With DFT (r2SCAN), we obtain for an O atom (bonded to 2 In and 2 Zn; 3.47 Å from the defect) at an O vacancy (charge 0; the missing O was bonded to 2 In and 2 Zn; nearest metals Zn at 1.8 Å, In at 1.9 Å, Zn at 2.1 Å, In at 2.4 Å and Ga at 3.4 Å) in amorphous oxide with a metal composition of In:Ga:Zn = 4:2:3 (remark: not checked against measurements; a learned potential made the glass; with the core hole its sign may differ) an initial-state O 1s core-level binding energy shift relative to the O average in the defect-free film of -0.35 eV and an initial-state O 1s core-level binding energy shift relative to the same atom in the defect-free structure of 0.18 eV.
With rev-vdW-DF2, we obtain for the reaction Co(tmeda)(C2H5)Cl* → Co(tmeda)(C2H4)Cl* + H* on Co(0001) (tmeda: tetramethylethylenediamine) (remark: this method puts whole depositions too far uphill; a bond is so stretched that an adsorbate may be little more than its pieces) a reaction energy with each species adsorbed separately of -0.62 eV.
Calculations on Mo(N(CH<sub>3</sub>)<sub>2</sub>)4 on the Si termination of Mo<sub>5</sub>Si<sub>3</sub>(110) with optB88-vdW//rev-vdW-DF2 (remark: the same calculation in rev-vdW-DF2 missed its lab check; some starts fell apart, so it may be short-lived) yield a chemisorption or physisorption energy (negative if bound) of -2.58 eV and an energy of formation from Mo(s), CH<sub>4</sub>(g), NH<sub>3</sub>(g) and H<sub>2</sub>(g) of 6.25 eV.
Calculations on polar orthorhombic (Pca21) HfO2 with Sc on 6.25% of the cation sites and compensating vacancies on 1.56% of the O sites (clamped to the polar phase's (001) plane at +3% biaxial strain, in its own lowest orientation, one quasi-random Hf30Sc2O63 cell) with HSE06 on r2SCAN+rVV10 geometries (remark: not checked against measurements) yield a calculated band-gap energy (counting any defect levels) of 5.16 eV.
Calculations on the aqueous cleavage of the Si-Ge bond of SiH2-Ge on an edge of a ten-atom cage cut from silicon and capped with H, as on a (100) face, with Si elsewhere (a cluster model of SiGe) by HF2⁻ (associative attack at 1 molar etchant, with 3 more water molecules included explicitly) with ωB97M-V/SMD//B3LYP-D4 (remark: this method missed its lab check; rough, as its top isn't a saddle; ωB97M-V's barriers for Ge and SiGe are far above those from measured etch rates) yield an activation free energy at 25 °C (largest rise from the reactants or any earlier minimum) of 70.1 kJ/mol, a log10 k (Eyring, per bond, k in s⁻¹, 25 °C, 1 M etchant) of 0.5 and a log_10 of the per-bond second-order Eyring rate constant (M⁻¹ s⁻¹) at 25 °C in the dilute limit of 0.5.
Calculations on an O atom (bonded to 2 In and 2 Zn; 3.15 Å from the defect) at an O vacancy holding one H (charge +1; as H on metal; the missing O was bonded to 4 In; nearest metals In at 2.0 Å, In at 2.0 Å, In at 2.3 Å, In at 3.6 Å and In at 3.6 Å) in amorphous oxide with a metal composition of In:Ga:Zn = 5:1:3 with LAK on r2SCAN geometries (remark: such values missed their lab check; a learned potential made the glass) yield a ¹⁷O quadrupolar coupling constant C_Q of -1.69 MHz.
With HSE06 ΔSCF on r2SCAN geometries, we obtain for a S–Sn defect pair (SGe–SnGe) in diamond-cubic germanium (at the measured lattice, charge +2, atom: Sn with 3 Ge at 2.59 Å and 1 S at 2.65 Å, part of the defect) (remark: such values missed their lab check, which had only other elements; one k-point can split like atoms by about 0.3 eV) a ΔE<sub>B</sub>(Sn 3d) relative to Sn_Ge (q = 0) of 1.10 eV.
Calculations on a Cl atom (bonded to Al; one of 2 alike) of intact adsorbed AlCl3 on bare Si<sub>0.5</sub>Ge<sub>0.5</sub>(100) slab with surface dimers buckled in a p(2 × 2) pattern (at a coverage of 0.82/nm²) with r2SCAN+rVV10 (remark: one random arrangement of the alloy) yield a r(Cl-Al) of 2.09 Å and a Δz above the uppermost heavy atom of the adsorbate-free surface of 3.5 Å.
With binary-encounter-Bethe (BEB) theory on G0W0 levels//ωB97X-D3(BJ), we obtain for gaseous ScHCl2 (name: dichlorohydridoscandium) (remark: not checked against measurements) a k<sub>iz</sub> (Maxwellian, T<sub>e</sub> = 2 eV) of 2.4e-16 m³/s, a k<sub>iz</sub> (Maxwellian, T<sub>e</sub> = 3 eV) of 2.3e-15 m³/s, a k<sub>iz</sub> (Maxwellian, T<sub>e</sub> = 5 eV) of 1.6e-14 m³/s and a k<sub>iz</sub> (Maxwellian, T<sub>e</sub> = 10 eV) of 8.3e-14 m³/s.
With HSE06 ΔSCF on r2SCAN geometries, we obtain for an O atom (neighbours Zn at 1.92 Å (which has 4 O), Zn at 1.95 Å (3 O), Zn at 1.98 Å (4 O), Zn at 2.05 Å (4 O); 2.71 Å from the defect) at an O vacancy (charge 0; the missing O was bonded to 1 In and 3 Zn; nearest metals Zn at 1.5 Å, Zn at 1.5 Å, In at 2.1 Å, Zn at 2.5 Å and Zn at 3.0 Å) in amorphous oxide of In and Zn in the atomic ratio 1:3 (remark: not checked against measurements; a learned potential made the glass; it may ionize in a larger cell) a ΔE<sub>B</sub>(O 1s) with respect to the pristine-film O average of -0.22 eV.
With hybrid DFT (HSE06), we obtain for a Fe–Hf defect pair (FeGa–HfGa) in monoclinic gallium oxide (charge +1, spin 5/2, on the Ga site with 6 O at a mean 2.00 Å and the Ga site with 6 O at a mean 2.00 Å, about C1 symmetry, nucleus: Fe with 6 O at 1.92 to 2.18 Å, part of the defect and with the most spin) (remark: transition-metal guests' couplings missed their lab check; the orbital term is left out, and may be large) a smallest-magnitude eigenvalue of the iron-57 hyperfine A-tensor of -20.8 MHz, a principal value of A(⁵⁷Fe) with the middle absolute value of -21.0 MHz, a largest-magnitude principal value of the ⁵⁷Fe hyperfine tensor of -21.0 MHz and a core contribution to A<sub>iso</sub>(⁵⁷Fe) of -30.0 MHz.
Calculations on Zr on Si's site next to Zr on Si's site in α-quartz SiO2 (P3221) (charge +1, spin 1/2, about C1 symmetry, nucleus: O with 2 Zr at 2.10 to 2.17 Å, with the most spin) with r2SCAN on HSE06 geometries (remark: in a test radical the isotropic part was over 25% off the all-electron value) yield a ¹⁷O hyperfine coupling (A<sub>xx</sub> + A<sub>yy</sub> + A<sub>zz</sub>)/3 of -89.7 MHz and a uniaxial hyperfine constant b of the oxygen-17 nucleus (A∥ = a + 2b) of -123 MHz.
With r2SCAN with half a core hole, we obtain for an O atom (neighbours In at 2.07 Å (which has 5 O), In at 2.12 Å (6 O), In at 2.15 Å (6 O); 2.21 Å from the defect) at an O vacancy (charge +2; the missing O was bonded to 3 In; nearest metals In at 2.0 Å, In at 2.1 Å, In at 2.2 Å, In at 3.4 Å and In at 3.6 Å) in amorphous In<sub>2</sub>O<sub>3</sub> (a-In<sub>2</sub>O<sub>3</sub>) (1 eV broadening applied, energy calibrant: measured ZnO peak) (remark: not checked against measurements; a learned potential made the glass) a X-ray absorption cross-section σ at O K-edge peak 1 of 2 of 1.30 Mb and a cross section at the 2nd of 2 maxima in the O K-edge NEXAFS of 1.00 Mb.
Calculations on a Si atom (in Cl3Si; bonded to 3 Cl, and to O of the surface) of reacted SiCl4 (split into Cl3Si (on Cu and O) and Cl (on Cu)) on bare (111) face of Cu<sub>2</sub>O (at a coverage of 0.81/nm²) with r2SCAN ΔSCF on r2SCAN+rVV10 geometries (remark: not checked against measurements; another termination may be more stable; the surface is metastable, as it has a lower form; includes a rearrangement of the slab; other products may be lower; less sure, as electrons probably drifted into a level that the hole pulls down) yield a Si 2p3/2 chemical shift referenced to the silicon atom bonded to 4 Cl in the free SiCl<sub>4</sub> molecule of -1.56 eV and an electronic relaxation part of the silicon 2p3/2 XPS shift, referenced to Si attached to 4 Cl in SiCl<sub>4</sub> vapour of -1.80 eV.
Calculations on an extra Rh atom in borosilicate glass with four B to 15 Si (charge -1, Fermi level at mid-gap, mean over cells' lowest sites) with HSE06 on r2SCAN geometries (remark: not checked against measurements; the glass is a bond-switching model) yield a solution energy relative to a free Rh atom of 0.68 eV.
Calculations on an O atom (bonded to 1 Ga at 1.80 Å and 2 Zn at 1.91 to 2.00 Å; 0.8 Å from the defect's centre; 2.6 Å into the amorphous InGaZn4O7 from the interface) at an O vacancy (charge +2; 2.0 Å into the amorphous InGaZn4O7 from the interface) in a stack of amorphous InGaZn<sub>4</sub>O<sub>7</sub> capped with amorphous HfO<sub>2</sub> with HSE06 ΔSCF (remark: atoms' shifts narrowly missed their lab check; one small model of the interface; includes a wider rearrangement of the stack; atoms move off their sites) yield a ΔBE (O 1s, same atom, with defect minus without) of 0.35 eV.